{"compound": "CrS", "space_group": "R3m", "method": "r²SCAN", "theoretical density [g cm⁻³]": 4.13, "cohesion energy [eV/atom]": 4.06, "N(E_F) [per eV per atom]": 0.279, "experiment": "CrS (phase not stated): density 3.97 g/cm³ (powder), cohesive energy 824 kJ/mol (heats of formation)"}
{"compound": "L-SbOF", "space_group": "Pnma", "method": "r²SCAN+rVV10", "theoretical density [g cm⁻³]": 5.38, "energy relative to competing phases [meV per atom]": -9, "cohesion energy [eV/atom]": 4.12}
{"compound": "PtCoO3", "space_group": "C2/m", "method": "r²SCAN+U", "theoretical density [g cm⁻³]": 9.36, "energy relative to competing phases [meV per atom]": 74}
{"compound": "Ruddlesden–Popper V2Sr3O7", "method": "PBE", "theoretical density [g cm⁻³]": 5.25, "energy relative to competing phases [meV per atom]": 13, "cohesion energy [eV/atom]": 5.87, "N(E_F) [per eV per atom]": 0.30}
{"compound": "Al2Cr15Lu2", "space_group": "R-3m", "method": "PBE", "theoretical density [g cm⁻³]": 7.60, "energy relative to competing phases [meV per atom]": 234, "cohesion energy [eV/atom]": 3.90, "N(E_F) [per eV per atom]": 0.78}
{"compound": "Cr5F14", "space_group": "P4/m", "method": "PBE", "theoretical density [g cm⁻³]": 3.10, "energy relative to competing phases [meV per atom]": 42, "cohesion energy [eV/atom]": 4.50}
{"compound": "Na2BeC2O6", "space_group": "C2/c", "method": "r²SCAN+rVV10", "theoretical density [g cm⁻³]": 2.45, "cohesion energy [eV/atom]": 5.51}
{"compound": "AlLi2NaH6", "space_group": "R3", "method": "r²SCAN", "theoretical density [g cm⁻³]": 1.27, "energy relative to competing phases [meV per atom]": 16, "cohesion energy [eV/atom]": 2.49}
{"compound": "V2FeS4", "space_group": "C2/m", "method": "PBEsol", "theoretical density [g cm⁻³]": 4.97, "N(E_F) [per eV per atom]": 0.50}
{"compound": "TiBaO3", "space_group": "P63/mmc", "method": "r²SCAN+rVV10", "theoretical density [g cm⁻³]": 5.77, "energy relative to competing phases [meV per atom]": 40, "cohesion energy [eV/atom]": 6.59, "experiment": "TiBaO3 (phase not stated): density 6.02 g/cm³ (with 0.45 wt% Fe2O3)"}
{"compound": "VTiO3", "space_group": "R3c", "method": "PBE+U", "theoretical density [g cm⁻³]": 4.56}
{"compound": "Pd3Fe11Li2N4", "space_group": "Pmmm", "method": "r²SCAN", "theoretical density [g cm⁻³]": 7.42, "energy relative to competing phases [meV per atom]": 42, "cohesion energy [eV/atom]": 4.48, "N(E_F) [per eV per atom]": 0.50}
{"compound": "CrKF3", "space_group": "I4/mcm", "method": "r²SCAN+U", "theoretical density [g cm⁻³]": 3.35}
{"compound": "α-TiO", "space_group": "C2/m", "method": "r²SCAN", "theoretical density [g cm⁻³]": 4.95, "energy relative to competing phases [meV per atom]": 55, "cohesion energy [eV/atom]": 6.51, "N(E_F) [per eV per atom]": 0.12, "experiment": "density 4.93 g/cm³ (α, monoclinic, theoretical density); TiO (phase not stated): cohesive energy 1238.8 kJ/mol (atomisation enthalpy at 298 K)"}
{"compound": "Rb2PtBr6", "space_group": "P-3m1", "method": "r²SCAN+rVV10", "theoretical density [g cm⁻³]": 4.95, "energy relative to competing phases [meV per atom]": 54, "cohesion energy [eV/atom]": 2.99}
{"compound": "LaMnPdSi2", "space_group": "I-4m2", "method": "r²SCAN", "theoretical density [g cm⁻³]": 6.42, "energy relative to competing phases [meV per atom]": -28, "cohesion energy [eV/atom]": 4.94, "N(E_F) [per eV per atom]": 0.30}